1. NaGaI4 (I-4): r2SCAN with the gap of HSE06, with independent particles Im(ñ) of the film at 193 nm 1.12, real part of the film's complex refractive index at 193 nm 2.57
2. MoZn2(10-10) surface (P6_3/mmc), another cut: DFT (PBEsol) specific surface energy 2.2 J/m^2
3. BeP2N4 (P21/m): r2SCAN meta-GGA average volume per atom 9 Å³ per atom
4. BaCaPCl (R3m), (0001) surface: r2SCAN meta-GGA (remark: may be polar) specific surface energy 0.7 J/m^2
5. Ni2FeS3 (C2221): r2SCAN meta-GGA volumetric mass density 5.13 g/cm3, cohesive energy 4.26 eV/atom
6. Pd2InSn (Fm-3m): r2SCAN, from the Fermi surface ⟨ωp⟩ 6.52 eV
7. Zn3Ru8Te19 (Pmn21): r2SCAN+rVV10 average volume per atom 24 Å³ per atom
8. Li5Pd4Pt (P-6m2), spin-orbit: if heavy: the Boltzmann equation for a metal (on r2SCAN's electron-phonon coupling, with PBEsol's spin-orbit correction) phonon contribution to the electrical resistivity at 300 K at the r2SCAN level, with any spin-orbit coupling (SOC) correction included 3.66 μΩ cm, minimum over directions of the phonon-limited resistivity ρ at 300 K (r2SCAN, with SOC correction if any) 2.71 μΩ cm, resistivity along the most resistive direction divided by that along the least resistive (r²SCAN, any spin-orbit correction included) 4.51, conduction-electron mean free path at 300 K calculated with r2SCAN plus any correction for spin-orbit interaction 33.9 nm, r2SCAN Drude scattering time τ of electrons at 300 K, including any SOC correction 34.8 fs, r2SCAN square-wire resistivity ρ (w = 8 nm, T = 300 K, any SOC correction included) 7.2 μΩ cm
9. Pt2ZrO6 (P4_2/mnm): r2SCAN meta-GGA average volume per atom 12 Å³ per atom
10. Fe6SiB2 (Immm): r2SCAN meta-GGA volumetric mass density 7.11 g/cm3, decomposition energy ΔEd (compound minus competing phases) 73 meV atom⁻¹, cohesive energy 5.19 eV/atom, DOS at the Fermi level 0.62 per eV per atom
11. Sn2SbTe2 (R3m), temperature: 300, bands: hse06, carriers: electrons, doping: 19: phonons at Γ and the response to a field (r2SCAN) ε_static as supplied to AMSET 77.4, effective polar optical phonon energy 14 meV
12. NaCuCo2O4 (P-3m1), temperature: 300: Boltzmann equation in PET-MAD, on a structure that the potential relaxed and DFT didn't average lattice thermal conductivity at 300 K from the Boltzmann transport equation with a machine-learned potential 48.91 W/(m K), κL along the highest-κL direction (BTE, MLIP, 300 K) 65.16 W/(m K), phonon thermal conductivity κph in the direction where it is lowest, from the Boltzmann equation with an ML potential at 300 K 16.42 W/(m K), MLIP-based Boltzmann-transport lattice thermal conductivity anisotropy (highest/lowest direction) at 300 K 3.97, Tr(κL)/3 of the isotope-pure crystal at 300 K from the phonon Boltzmann equation with an ML interatomic potential 49.93 W/(m K), average phonon linewidth as a percentage of frequency at 300 K from a BTE calculation with a machine learning potential (MLP) 0.60 %
13. CdP2 (cadmium diphosphide) (I4_122): r2SCAN+rVV10 shear modulus 29 GPa, Young's modulus of elasticity 74 GPa
14. La5Ru4As2P2O6 (I4/mmm): r2SCAN meta-GGA volumetric mass density 6.87 g/cm3, cohesive energy 6.29 eV/atom, DOS at the Fermi level 0.259 per eV per atom
15. ordered GaSe0.5S0.5 (R3m): TASK calculated offset of the lowest direct gap above the band gap from the TASK meta-GGA 0.16 eV
16. Zn4Sb2Te3 (P-4m2): r2SCAN+rVV10 net spin moment 0.0 μB/atom